DFT results

## dicobalt hexacarbonyl tert-butylacetylene adsorbed on bare amorphous InGaZnO4, molecularly adsorbed at 0.86 per nm²
rev-vdW-DF2//r2SCAN+rVV10 results
remark: not checked against measurements; one small patch, and a learned potential made the glass
binding energy to the surface (negative if bound): -1.12 eV

## a-SiO2 with an OH site density of 4.1 sites/nm², reaction O-H* + HfCp2Me2 → O-Hf(C5H5)2Me* + CH4 (HfCp2Me2 = bis(cyclopentadienyl)dimethylhafnium) at a full inhibitor layer of butylphosphonic acid (bound by BuPO3H2 + OH* → PC4H10O3* + H2O; 3.4 per nm²), less one molecule per cell,, 1.45 nm² slab cell, gas phase at 10 Pa
transition-state theory on HSE06-D3(BJ)//r2SCAN+rVV10 results
remark: not checked against measurements; a higher saddle may lie on the way; a spectator ligand has slipped on or left its metal; one patch of a glass that a learned potential made; the slab has a lower form; with estimated vibrations
log10 of the site-normalised net rate (s⁻¹) at 150 °C, parallel reactions not considered: -4.7
log10 of the site-normalised net rate (s⁻¹) at 250 °C, parallel reactions not considered: -4.4
log10 of the site-normalised net rate (s⁻¹) at 350 °C, parallel reactions not considered: -4.3

## a 3-atom Al cluster on Ru(0001), lowest form found, unreacted with the surface
RPBE results
remark: the same calculation in r2SCAN+rVV10 missed its lab check
per-atom dissociation energy of the supported cluster into isolated adatoms: 0.16 eV
ΔE for detaching one adatom to infinite separation on the surface: 0.48 eV
energy per atom relative to the bulk metal: -0.74 eV
mean adsorption energy per atom relative to free atoms (positive = exothermic): 3.90 eV